DFT results

With DFT (r2SCAN), we obtain for GeSiSn (space group P-3m1) (ε_biax = +4.5% in the (0001) plane) a strain component in the direction normal to (0001) of -1.641 %.

With hybrid DFT (HSE06), we obtain for ordered Si0.5Ge0.5 (space group P-3m1) (ε_biax = -1.5% in the (0001) plane) a strain component in the direction normal to (0001) of 0.460 %.

Calculations on MoNbSeTe3 (space group P3m1) (ε_biax = -3% in the (0001) plane) with r2SCAN+rVV10 yield a strain component in the direction normal to (0001) of 1.262 %.

With DFT (PBEsol), we obtain for ordered Mg0.5Zn0.5O (space group R3m) (ε_biax = -1.5% in the (0001) plane) a strain component in the direction normal to (0001) of 1.135 %.

With DFT (r2SCAN), we obtain for BeCd2Te3 (space group P3m1) (ε_biax = -1.2% in the (0001) plane) a strain component in the direction normal to (0001) of 0.792 %.

Calculations on BaB2SnO6 (space group R-3) (-1% biaxial strain in the (0001) plane) with DFT (r2SCAN) yield a strain component in the direction normal to (0001) of 1.552 %.

Calculations on CuPt-ordered GaAlAs2 (space group R3m) (+0.75% biaxial strain in the (0001) plane) with DFT (r2SCAN) yield a strain component in the direction normal to (0001) of -0.343 %.

With DFT (r2SCAN), we obtain for ordered Ge0.25Si0.75 (space group P3m1) (ε_biax = -1.2% in the (0001) plane) a strain component in the direction normal to (0001) of 0.364 %.

Calculations on PtSSe3Zr (space group P3m1) (ε_biax = +0.75% in the (0001) plane) with r2SCAN+D3(BJ) yield a strain component in the direction normal to (0001) of -0.643 %.

Calculations on In6WO12 (space group R-3) (-1.5% biaxial strain in the (0001) plane) with DFT (r2SCAN) yield a strain component in the direction normal to (0001) of 1.377 %.

With DFT (r2SCAN), we obtain for Hf2NZn (space group R-3m) (ε_biax = -1.2% in the (0001) plane) a strain component in the direction normal to (0001) of 0.994 %.

With DFT (r2SCAN), we obtain for CaFHO (space group R3m) (ε_biax = -0.8% in the (0001) plane) a strain component in the direction normal to (0001) of 0.503 %.